Relaxed structures from a DFT study of an ordered monolayer of the silanetriol C18H40O3Si (O-H* + R-Si(OH)3 → O-Si(OH)2R* + H2O, R = octadecyl) on hydroxylated rutile SnO2(110), with 4.7 terminal OH and 4.7 bridging OH per nm²

They can include metastable forms, forms that only their symmetry keeps from distorting, and reference structures, such as a clean host or a free molecule. Many lattices were held, and may come from another functional. Learned potentials proposed many of the starting structures, and made any amorphous part.

A slab (36 C, 84 H, 40 O, 2 Si and 16 Sn atoms), relaxed in rev-vdW-DF2 with the first 30 atoms held:
178
Lattice="5.2423 3.6658 0 -3.8451 5.4987 0 0 0 60" pbc="T T F"
H -3.019 5.641 1
H -0.397 7.474 1
O -0.925 6.793 1.441
O 1.696 8.625 1.441
H 0.099 5.422 1.69
H 2.72 7.255 1.69
O 0.629 4.676 2.104
O 3.25 6.509 2.104
O 0.581 1.953 3.237
O 3.203 3.786 3.237
Sn -1.187 7.276 3.388
Sn 1.435 9.109 3.388
Sn -0.587 3.626 3.462
Sn 2.034 5.459 3.462
O -1.748 5.299 3.633
O 0.874 7.132 3.633
O 0.795 4.442 4.742
O 3.417 6.274 4.742
O -0.051 0.072 5.446
O 2.571 1.905 5.446
O -1.353 4.724 6.71
Sn -2.531 6.41 6.744
O 1.268 6.557 6.71
Sn 0.09 8.243 6.744
Sn -1.915 2.737 6.799
Sn 0.706 4.57 6.799
O 0.138 2.592 6.854
O 2.76 4.425 6.854
O -3.81 5.448 8.051
O -1.189 7.281 8.051
O 0.658 4.653 8.886
O 3.262 6.481 8.886
O 0.545 2.002 10.032
Sn -0.009 0.022 10.109
Sn 2.595 1.857 10.115
O 3.175 3.837 10.092
Sn -0.623 3.682 10.218
O -1.799 5.371 10.222
Sn 1.992 5.518 10.242
O 0.808 7.207 10.259
O -1.886 2.715 11.556
O 0.731 4.509 11.564
O -0.054 0.158 12.182
O 2.469 1.978 12.191
O 1.21 6.602 13.336
Sn 3.903 2.809 13.39
O -1.391 4.815 13.482
Sn 1.26 0.992 13.559
Sn 0.657 4.647 13.699
Sn 3.242 6.51 13.675
O 0.061 2.64 13.778
O 2.744 4.494 13.766
O -1.041 7.208 14.773
O 1.373 9.11 14.839
H 1.877 8.289 15.232
H 2.774 2.293 15.601
O 2.65 7.016 15.632
O 0.607 4.625 15.779
H 3.509 4.226 16.329
O 2.953 3.475 16.612
H -0.782 5.304 16.574
O 0.804 2.11 16.743
Si 1.325 3.693 16.925
H 1.354 1.316 17.012
Si -2.321 3.778 17.219
O -1.597 5.298 17.152
H -0.626 2.238 17.49
O -1.463 2.57 17.922
H 0.904 8.621 17.933
H 0.79 6.95 18.449
C 1.491 7.798 18.368
C 1.161 4.209 18.701
H 1.918 4.993 18.86
H 0.178 4.632 18.958
H 2.308 2.392 19.13
C 1.499 2.993 19.592
H 0.621 2.325 19.656
H -2.426 5.298 19.663
C 1.992 8.235 19.776
H 3.16 6.449 20.124
H 1.176 8.788 20.282
C 2.455 7.089 20.682
H 2.821 4.08 20.9
H 1.586 6.449 20.932
C 1.969 3.381 20.993
H -0.755 7.05 21.197
H 1.171 3.937 21.523
H -1.253 4.542 21.719
C 2.403 2.168 21.812
H 1.528 1.523 22.024
C -2.099 3.875 21.974
H -0.914 2.079 22.149
H -2.792 4.482 22.59
C -1.58 2.689 22.793
H 3.961 3.204 22.885
C 3.109 2.535 23.115
H 2.814 5.694 23.057
H 0.423 6.216 23.22
H 2.426 3.126 23.758
H 0.033 3.723 23.806
C -0.228 6.818 23.885
C -0.821 3.068 24.066
H -1.081 6.163 24.146
H 0.333 1.242 24.175
H -1.477 3.674 24.723
C -0.311 1.85 24.841
H 1.399 7.834 24.883
H 4.074 4.866 25.105
C 0.547 7.18 25.15
H 1.698 5.353 25.236
H -0.1 7.784 25.818
H 1.328 2.845 25.85
C 1.061 5.96 25.91
C 0.469 2.197 26.111
H 0.207 5.31 26.181
H -2.237 5.857 26.197
H -0.172 2.804 26.782
C 0.974 0.969 26.871
H 2.71 6.954 26.898
H 0.115 0.324 27.139
C 1.852 6.31 27.169
H 2.988 4.472 27.252
H 1.217 6.921 27.842
H 2.627 1.952 27.867
C 2.355 5.083 27.927
C 1.766 1.309 28.134
H 1.495 4.44 28.194
H -0.942 4.967 28.222
H 1.133 1.92 28.809
H -1.234 2.398 28.921
C -1.576 5.579 28.894
H -2.436 4.936 29.164
C 3.146 5.423 29.189
H 4.276 3.58 29.275
C 3.642 4.193 29.947
H 2.513 6.036 29.861
H 0.076 6.563 29.889
H 2.779 3.553 30.211
C -0.786 5.924 30.158
H 0.344 4.08 30.254
H -1.419 6.539 30.828
H 0.052 1.505 30.944
C -0.288 4.698 30.923
H -1.151 4.059 31.195
C 4.428 4.535 31.211
H 1.707 8.187 31.316
H 3.795 5.154 31.877
H 1.371 5.673 31.918
C 1.073 8.807 31.98
C 0.503 5.041 32.187
H 0.207 8.171 32.248
H 1.618 3.191 32.28
H -0.126 5.663 32.854
C 0.987 3.808 32.95
H -2.516 6.124 32.967
H 0.118 3.174 33.209
C -3.384 5.495 33.243
H -2.285 3.635 33.367
H -0.171 0.627 33.899
C -2.897 4.279 34.031
H 2.638 4.774 33.97
C 1.774 4.129 34.222
H 2.906 2.291 34.261
H 1.478 7.327 34.333
C 2.268 2.878 34.949
H 1.141 4.726 34.908
H -1.21 5.256 34.965
H 1.403 2.231 35.182
C -2.077 4.642 35.27
H -0.977 2.764 35.409
H -2.685 5.286 35.933
C -1.595 3.418 36.047
H 3.92 3.809 36.033
C 3.039 3.177 36.233
H 2.798 6.483 36.409
H -0.453 7.75 36.716
H -0.987 3.702 36.921
H 2.406 3.714 36.959

A slab (36 C, 84 H, 40 O, 2 Si and 16 Sn atoms), relaxed in rev-vdW-DF2 with the first 30 atoms held:
178
Lattice="-6.4663 3.6658 0 -5.2423 -3.6658 0 0 0 60" pbc="T T F"
H -10.882 0.142 1
H -8.261 1.975 1
O -8.788 1.294 1.441
O -6.167 3.127 1.441
H -7.765 -0.077 1.69
H -5.144 1.756 1.69
O -7.235 -0.822 2.104
O -4.614 1.011 2.104
O -4.661 -1.713 3.237
O -2.04 0.12 3.237
Sn -9.05 1.777 3.388
Sn -6.429 3.61 3.388
Sn -5.829 -0.04 3.462
Sn -3.208 1.793 3.462
O -9.611 -0.2 3.633
O -6.99 1.633 3.633
O -7.068 -1.057 4.742
O -4.447 0.776 4.742
O -5.293 -3.594 5.446
O -2.672 -1.761 5.446
O -9.216 -0.775 6.71
Sn -10.395 0.911 6.744
O -6.595 1.058 6.71
Sn -7.773 2.744 6.744
Sn -7.157 -0.928 6.799
Sn -4.536 0.904 6.799
O -5.104 -1.074 6.854
O -2.483 0.759 6.854
O -9.052 1.782 8.051
O -6.431 3.615 8.051
O -7.179 -0.894 8.875
O -4.563 0.935 8.883
O -2.061 0.15 10.14
Sn -9.084 1.83 10.121
Sn -6.468 3.657 10.123
Sn -8.474 -1.823 10.205
O -4.677 -1.685 10.157
O -9.657 -0.143 10.175
Sn -5.864 -0.006 10.225
O -7.035 1.679 10.156
O -7.181 -0.918 11.549
O -4.555 0.946 11.528
O -9.055 1.828 12.215
O -6.456 3.607 12.205
O -5.095 -1.093 13.403
Sn -10.382 0.905 13.456
Sn -7.766 2.731 13.544
O -9.19 -0.773 13.642
O -2.466 0.734 13.585
Sn -4.538 0.898 13.602
O -6.64 1.045 13.638
Sn -7.126 -0.97 13.707
O -5.228 -3.597 14.829
O -2.741 -1.721 14.899
H -11.129 -0.237 15.607
O -4.693 0.712 15.619
O -6.765 -1.002 15.752
H -5.26 -0.096 15.765
H -6.67 1.209 16.25
O -9.666 -0.02 16.443
Si -8.99 1.465 16.518
H -3.807 1.148 16.738
O -7.365 1.714 16.73
H -9.295 -0.794 17.002
H -0.819 -0.208 17.199
Si -6.949 -1.655 17.273
O -6.009 -2.958 17.55
O -3.324 1.67 17.483
H -4.368 -1.369 17.814
C -3.28 -1.303 17.933
H -3.019 -0.246 17.93
H -5.757 0.257 18.378
C -6.578 -0.431 18.646
H -7.47 0.211 18.671
H -9.517 -0.376 19.179
C -2.908 -1.858 19.33
H -11.052 0.452 19.381
H -8.275 1.785 19.458
C -9.999 0.463 19.71
H -3.257 -1.106 20.059
C -6.339 -0.961 20.081
H -1.643 0.61 20.05
H -5.283 -1.248 20.197
H -3.019 1.694 20.263
C -7.209 -2.13 20.56
H -6.49 -0.107 20.77
C -9.94 0.212 21.214
H -5.003 1.731 21.18
H -6.492 2.678 21.255
H -8.886 0.146 21.55
C -5.456 2.626 21.647
H -3.9 -2.578 21.742
C -7.132 -2.323 22.08
H -2.146 -0.805 22.157
H -3.661 0.1 22.199
H -6.07 -2.375 22.391
H -7.546 -1.427 22.58
C -2.622 0.097 22.586
H -5.727 0.306 23.209
H -7.252 1.196 23.204
C -5.496 2.457 23.164
C -6.228 1.2 23.626
H -4.46 2.443 23.558
H -5.975 3.347 23.615
C -2.658 -0.032 24.111
H -4.392 -1.327 24.172
H -9.318 1.478 24.183
H -1.623 -0.019 24.505
H -3.156 0.856 24.544
C -3.368 -1.299 24.594
C -6.307 1.075 25.146
H -6.495 -1.079 25.204
H -8.038 -0.222 25.184
C -7.017 -0.193 25.614
H -5.283 1.098 25.569
H -6.822 1.962 25.562
C -3.451 -1.422 26.117
H -5.171 -2.735 26.154
H -10.088 0.086 26.18
H -2.43 -1.387 26.544
H -3.978 -0.54 26.529
C -4.152 -2.698 26.588
C -7.105 -0.314 27.134
H -7.26 -2.47 27.192
H -8.816 -1.637 27.162
H -7.639 0.565 27.544
C -7.798 -1.593 27.599
H -6.085 -0.273 27.564
C -4.25 -2.823 28.109
H -0.721 -0.479 28.137
H -5.634 2.349 28.166
H -4.786 -1.945 28.518
H -9.698 0.884 28.546
C -6.17 3.228 28.574
C -7.896 -1.715 29.118
H -4.361 0.624 29.136
H -2.804 -0.207 29.169
H -8.436 -0.839 29.524
H -6.879 -1.67 29.555
C -3.345 0.669 29.577
H -6.44 0.945 30.15
H -7.989 1.789 30.125
C -6.27 3.102 30.095
H -5.579 -3.349 30.502
H -10.495 -0.526 30.532
C -6.971 1.825 30.56
H -3.624 -1.613 31.125
H -5.171 -0.765 31.108
C -3.449 0.542 31.096
C -4.153 -0.736 31.546
H -2.433 0.575 31.535
H -3.982 1.421 31.503
H -7.253 -0.461 32.105
H -8.796 0.394 32.105
C -7.068 1.694 32.081
C -7.775 0.416 32.534
H -6.051 1.724 32.517
H -7.599 2.573 32.494
H -4.439 -3.039 33.045
H -5.98 -2.185 33.051
C -4.255 -0.888 33.063
C -4.964 -2.174 33.488
H -3.239 -0.864 33.505
H -4.786 -0.015 33.488
H -8.068 -1.894 34.035
H -9.603 -1.026 34.043
C -7.864 0.257 34.053
C -8.586 -1.025 34.479
H -6.845 0.267 34.485
H -8.382 1.135 34.486
C -5.053 -2.345 35.002
H -5.575 -3.276 35.279
H -4.05 -2.375 35.456
H -5.596 -1.505 35.465
C -8.682 -1.208 35.993
H -3.969 1.526 36.251
H -7.683 -1.253 36.454
H -9.227 -0.374 36.463

A slab (36 C, 84 H, 40 O, 2 Si and 16 Sn atoms), relaxed in rev-vdW-DF2 with the first 30 atoms held:
178
Lattice="5.2423 3.6658 0 -3.8451 5.4987 0 0 0 60" pbc="T T F"
H -3.019 5.641 1
H -0.397 7.474 1
O -0.925 6.793 1.441
O 1.696 8.625 1.441
H 0.099 5.422 1.69
H 2.72 7.255 1.69
O 0.629 4.676 2.104
O 3.25 6.509 2.104
O 0.581 1.953 3.237
O 3.203 3.786 3.237
Sn -1.187 7.276 3.388
Sn 1.435 9.109 3.388
Sn -0.587 3.626 3.462
Sn 2.034 5.459 3.462
O -1.748 5.299 3.633
O 0.874 7.132 3.633
O 0.795 4.442 4.742
O 3.417 6.274 4.742
O -0.051 0.072 5.446
O 2.571 1.905 5.446
O -1.353 4.724 6.71
Sn -2.531 6.41 6.744
O 1.268 6.557 6.71
Sn 0.09 8.243 6.744
Sn -1.915 2.737 6.799
Sn 0.706 4.57 6.799
O 0.138 2.592 6.854
O 2.76 4.425 6.854
O -3.81 5.448 8.051
O -1.189 7.281 8.051
O -1.92 2.765 8.878
O 0.682 4.584 8.872
O 3.192 3.809 10.147
O 0.839 7.174 10.125
Sn -1.21 7.318 10.135
Sn 1.404 9.146 10.126
O 0.57 1.969 10.182
Sn -0.6 3.664 10.225
O -1.787 5.341 10.174
Sn 2.006 5.488 10.183
O 0.701 4.617 11.54
O 3.29 6.418 11.507
O -1.146 7.278 12.22
O 1.415 9.065 12.231
O 0.187 2.554 13.355
O 2.775 4.365 13.537
Sn -2.518 6.372 13.468
O -1.343 4.705 13.582
Sn 3.367 6.346 13.561
Sn 0.117 8.197 13.577
Sn 0.728 4.522 13.685
O 1.3 6.527 13.758
O -0.065 0.144 14.919
O 2.55 1.83 14.855
O -1.562 2.676 15.562
H -1.011 6.803 15.644
H -0.605 2.926 15.701
O 0.624 4.191 15.706
H -1.663 4.343 16.15
O -1.992 5.153 16.618
Si -3.625 5.301 16.583
H 2.806 5.849 16.656
O 0.715 7.593 16.727
H 1.217 6.769 17.102
H 3.043 2.64 17.23
Si 1.255 4.236 17.241
O 2.13 5.642 17.394
O 2.145 2.904 17.55
H -1.019 1.617 17.778
C -0.2 0.929 17.998
H 0.701 1.538 18.157
H -0.501 5.364 18.451
C 0.045 4.426 18.646
H -0.729 3.641 18.671
H 3.859 3.143 19.152
C 4.7 3.836 19.305
H 2.357 7.764 19.273
C -3.219 4.917 19.94
H 1.68 5.122 19.93
H 1.76 2.592 19.991
C 0.758 4.516 20.017
H 4.333 4.589 20.028
H -2.353 5.599 20.047
H 0.158 2.578 20.743
C 1.089 3.167 20.654
H 0.1 5.072 20.712
H 0.813 7.298 21.192
H 3.166 6.444 21.346
C 1.663 7.998 21.306
C 1.724 3.293 22.037
C -2.416 3.614 21.989
H 2.675 3.856 21.96
H 1.3 8.811 21.966
H -1.557 4.308 22.069
H -1.205 6.83 22.051
C 1.981 1.941 22.701
H 1.063 3.897 22.691
H 1.026 1.386 22.77
H 1.638 6.037 23.301
H 4.01 5.207 23.425
C 2.487 6.742 23.378
H 3.563 2.589 24.027
H 2.135 7.576 24.017
C 2.599 2.047 24.092
C -1.579 2.38 24.062
H -0.725 3.084 24.129
H -0.374 5.564 24.127
H 1.942 2.667 24.735
H -1.99 5.658 24.837
C -1.024 6.193 24.766
H 2.486 4.809 25.386
H 4.856 3.978 25.499
C 3.336 5.514 25.456
C -0.728 1.153 26.135
H 2.986 6.35 26.094
H 0.556 6.847 26.09
H 0.127 1.855 26.199
H 0.465 4.326 26.208
C -0.408 6.306 26.159
C -0.185 4.959 26.844
H -1.065 6.932 26.796
H -1.15 4.423 26.921
H 3.336 3.588 27.464
C 4.188 4.291 27.531
H 1.855 8.244 27.586
C 0.434 5.086 28.234
H 3.84 5.129 28.167
C -3.723 5.428 28.215
H 1.396 5.628 28.159
H 1.312 3.108 28.303
H -2.864 6.125 28.27
C 0.661 3.746 28.933
H -0.223 5.716 28.868
H -0.302 3.208 29.017
H 0.337 7.88 29.557
C 1.19 8.583 29.616
H 2.699 7.036 29.693
H 4.689 3.931 30.241
H 2.242 4.436 30.236
C 1.281 3.892 30.32
C -2.879 4.228 30.31
H 2.164 1.918 30.417
H -2.019 4.925 30.357
H 0.624 4.53 30.945
C 1.512 2.564 31.038
H 0.55 2.025 31.132
H 1.179 6.701 31.671
C 2.035 7.402 31.719
H 3.532 5.845 31.813
H 3.101 3.265 32.327
H 1.694 8.258 32.333
C 2.134 2.734 32.422
C -2.032 3.053 32.415
H -1.167 3.745 32.433
H -0.835 6.259 32.573
H 1.484 3.394 33.031
H -2.463 6.382 33.249
C -1.498 6.917 33.169
H 2.041 5.57 33.831
C 2.904 6.264 33.841
H 4.361 4.676 33.952
H 2.586 7.138 34.442
C -1.15 1.919 34.523
H -0.271 2.588 34.464
H 0.074 7.612 34.486
C -0.907 7.104 34.565
H -0.12 5.099 34.738
H 2.288 2.288 35.148
C -0.739 5.795 35.336
H -1.727 5.309 35.441
C 3.831 5.216 35.982
H 2.959 4.547 36.075
H -0.546 1.037 36.431
H -1.619 2.451 36.585
H 0.887 6.45 36.633
C -0.111 5.988 36.715
H 0.006 5.032 37.248
H -0.732 6.649 37.342

A slab (8 H, 36 O and 16 Sn atoms), relaxed in rev-vdW-DF2 with the first 30 atoms held:
60
Lattice="5.2423 3.6658 0 -3.8451 5.4987 0 0 0 60" pbc="T T F"
H -3.019 5.641 1
H -0.397 7.474 1
O -0.925 6.793 1.441
O 1.696 8.625 1.441
H 0.099 5.422 1.69
H 2.72 7.255 1.69
O 0.629 4.676 2.104
O 3.25 6.509 2.104
O 0.581 1.953 3.237
O 3.203 3.786 3.237
Sn -1.187 7.276 3.388
Sn 1.435 9.109 3.388
Sn -0.587 3.626 3.462
Sn 2.034 5.459 3.462
O -1.748 5.299 3.633
O 0.874 7.132 3.633
O 0.795 4.442 4.742
O 3.417 6.274 4.742
O -0.051 0.072 5.446
O 2.571 1.905 5.446
O -1.353 4.724 6.71
Sn -2.531 6.41 6.744
O 1.268 6.557 6.71
Sn 0.09 8.243 6.744
Sn -1.915 2.737 6.799
Sn 0.706 4.57 6.799
O 0.138 2.592 6.854
O 2.76 4.425 6.854
O -3.81 5.448 8.051
O -1.189 7.281 8.051
O 0.673 4.619 8.874
O 3.287 6.459 8.874
Sn 2.611 1.847 10.131
O 0.552 1.984 10.112
O 3.189 3.828 10.115
Sn -3.841 5.493 10.129
Sn -0.617 3.672 10.201
O -1.786 5.362 10.196
Sn 2.003 5.506 10.204
O 0.818 7.184 10.197
O -1.938 2.773 11.525
O 0.731 4.533 11.524
O -0.002 0.004 12.219
O 2.571 1.901 12.223
Sn 1.295 0.935 13.526
Sn 3.921 2.767 13.523
O 1.183 6.558 13.509
O 0.074 2.562 13.567
O 2.807 4.471 13.586
Sn 0.721 4.55 13.622
O -1.328 4.802 13.553
Sn 3.273 6.481 13.62
O 2.542 1.951 14.93
O -3.776 5.401 14.925
H 2.033 2.697 15.378
H -3.246 4.654 15.363
O -2.179 3.211 15.616
O 1.016 4.28 15.625
H 2.553 6.151 16.039
H 0.162 4.06 16.058

A slab (36 C, 88 H, 58 O, 2 Si and 24 Sn atoms), relaxed in rev-vdW-DF2 with the first 45 atoms held:
208
Lattice="-9.0874 1.8329 0 1.2239 -7.3316 0 0 0 60" pbc="T T F"
H -7.037 -5.356 1
H -4.416 -3.524 1
H -1.795 -1.691 1
O -4.943 -4.205 1.441
O -2.322 -2.372 1.441
O -8.788 1.294 1.441
H -3.92 -5.576 1.69
H -1.299 -3.743 1.69
H -7.765 -0.077 1.69
O -3.39 -6.321 2.104
O -0.769 -4.488 2.104
O -7.235 -0.822 2.104
O -7.282 -3.546 3.237
O -4.661 -1.713 3.237
O -2.04 0.12 3.237
Sn -5.205 -3.722 3.388
Sn -2.584 -1.889 3.388
Sn -9.05 1.777 3.388
Sn -1.984 -5.538 3.462
Sn -8.45 -1.872 3.462
Sn -5.829 -0.04 3.462
O -5.766 -5.699 3.633
O -3.145 -3.866 3.633
O -0.524 -2.033 3.633
O -0.602 -4.723 4.742
O -7.068 -1.057 4.742
O -4.447 0.776 4.742
O 1.173 -7.26 5.446
O -5.293 -3.594 5.446
O -2.672 -1.761 5.446
Sn -6.549 -4.588 6.744
O -2.75 -4.44 6.71
Sn -3.928 -2.755 6.744
O -0.129 -2.607 6.71
Sn -1.307 -0.922 6.744
O -6.595 1.058 6.71
Sn -0.691 -4.594 6.799
Sn -7.157 -0.928 6.799
Sn -4.536 0.904 6.799
O -1.259 -6.572 6.854
O -7.725 -2.907 6.854
O -5.104 -1.074 6.854
O -5.207 -3.717 8.051
O -2.586 -1.884 8.051
O -9.052 1.782 8.051
O -3.371 -6.343 8.87
O -0.751 -4.511 8.869
O -7.215 -0.849 8.869
Sn 1.203 -7.31 10.141
Sn -5.264 -3.641 10.128
O -7.32 -3.5 10.07
Sn -2.64 -1.803 10.136
O -4.695 -1.66 10.069
O -2.073 0.178 10.071
O -5.829 -5.626 10.241
Sn -2.029 -5.472 10.196
O -3.207 -3.787 10.232
Sn 0.597 -3.647 10.193
O -0.583 -1.96 10.237
Sn -5.872 0.02 10.191
O -0.666 -4.625 11.51
O -7.128 -0.97 11.51
O -4.518 0.868 11.511
O 1.114 -7.201 12.248
O -5.356 -3.522 12.212
O -2.718 -1.664 12.226
O -2.801 -4.349 13.299
O -0.169 -2.495 13.423
O -6.684 1.114 13.399
Sn -6.6 -4.525 13.532
Sn -3.981 -2.688 13.505
Sn -3.381 -6.324 13.591
Sn -0.757 -4.493 13.591
O -7.783 -2.864 13.639
Sn -7.197 -0.871 13.597
Sn -1.361 -0.84 13.565
O -5.12 -1.001 13.721
O -1.314 -6.502 13.754
O -5.211 -3.718 14.897
O -2.595 -1.924 14.909
O 1.206 -7.254 14.982
H -4.676 -4.5 15.314
H -2.078 -2.686 15.329
O -3.727 -5.779 15.509
O -0.922 -3.999 15.588
O -7.273 -0.938 15.641
H -8.081 -1.461 15.866
H -1.14 -4.821 16.103
H -7.258 0.411 16.476
Si -7.671 -5.488 16.698
H -5.743 -0.915 16.707
O -1.591 -6.48 16.886
H 0.817 -4.958 16.907
Si -3.241 -6.368 16.981
H -0.852 -2.034 17.013
H -2.415 -0.047 16.973
O -7.397 1.282 16.971
O -0.974 -1.079 17.181
O -4.982 -0.577 17.234
C -7.952 -3.899 17.623
H -4.239 -4.293 17.713
H -5.952 -3.062 17.886
C -3.631 -5.046 18.244
H -1.638 -4.135 18.159
H 0.246 -5.914 18.251
C -6.824 -3.34 18.503
H -7.674 -1.352 18.55
H -3.263 -2.355 18.778
C -2.432 -4.341 18.902
H -4.304 -5.456 19.015
H -6.47 -4.11 19.213
C -7.31 -2.107 19.276
H -5.347 -1.263 19.545
H -1.962 -5.01 19.647
C -2.837 -3.019 19.556
H -0.838 -2.177 19.567
H -8.19 -2.385 19.89
H -2.477 -0.307 19.965
H -7.093 0.52 19.98
C -6.244 -1.456 20.158
H -3.657 -3.201 20.277
C -1.69 -2.299 20.262
C -2.096 -0.928 20.802
C -6.709 -0.14 20.785
H -0.137 -0.002 20.793
H -4.736 0.741 20.87
H -5.938 -2.16 20.956
H -1.316 -2.925 21.096
H -5.201 -4.757 21.328
H -0.58 -5.532 21.365
H -2.946 -1.048 21.501
H -7.567 -0.323 21.46
C -0.961 -0.19 21.509
C -5.599 0.586 21.546
C -0.174 -6.204 22.147
C -4.801 -5.402 22.137
H -2.827 -4.513 22.146
H -7.298 -3.462 22.195
H -0.534 -0.846 22.294
H -5.224 -0.067 22.36
H -4.485 -2.676 22.656
H -1.014 -6.395 22.844
H -5.643 -5.556 22.839
H 0.1 -3.505 22.755
C -3.665 -4.67 22.853
C -8.137 -3.654 22.892
H -2.11 -2.421 23.448
C 0.515 -4.173 23.536
C -4.078 -3.327 23.456
H -6.605 -1.441 23.56
H -3.262 -5.319 23.655
H -7.73 -4.327 23.674
H -3.774 -0.61 24.01
H -8.282 0.367 24.099
H -0.317 -4.364 24.241
H -4.911 -3.485 24.168
C -2.936 -2.599 24.164
C -7.44 -1.618 24.264
C -3.358 -1.272 24.795
H -1.391 -0.362 24.802
C -7.867 -0.291 24.889
H -5.9 0.613 24.897
H -2.516 -3.258 24.95
H -7.032 -2.28 25.054
H -1.829 -5.888 25.364
H -6.337 -4.907 25.443
H -4.187 -1.451 25.507
C -2.22 -0.546 25.513
H -8.698 -0.468 25.599
C -6.73 0.436 25.606
C -1.425 -6.557 26.15
C -5.934 -5.57 26.234
H 0.535 -5.636 26.198
H -3.977 -4.642 26.268
H -1.802 -1.211 26.295
H -6.317 -0.225 26.394
H -1.174 -3.862 26.738
H -5.699 -2.882 26.829
H -3.49 0.59 26.846
C -0.303 -5.832 26.895
H -7.998 1.583 26.931
C -4.808 -4.844 26.971
C -0.759 -4.518 27.529
C -5.265 -3.535 27.613
H -3.322 -2.578 27.632
H -7.895 -1.747 27.587
H 0.109 -6.496 27.681
H -4.388 -5.51 27.751
H -0.527 -1.805 28.044
H -5.054 -0.823 28.122
H -1.599 -4.72 28.222
C 0.344 -3.766 28.273
H -6.09 -3.744 28.321
C -4.155 -2.772 28.335
C -0.133 -2.437 28.862
C -4.632 -1.447 28.932
H -2.691 -0.449 28.973
H -7.27 0.374 28.957
H -3.731 -3.408 29.138
H -8.343 -2.573 29.083
H -0.988 -2.624 29.536
H -5.468 -1.642 29.628
C -8.13 0.161 29.612
C -3.532 -0.667 29.652
H -3.906 0.293 30.042
H -8.504 1.123 29.999
H -3.129 -1.241 30.503
H -7.755 -0.422 30.47
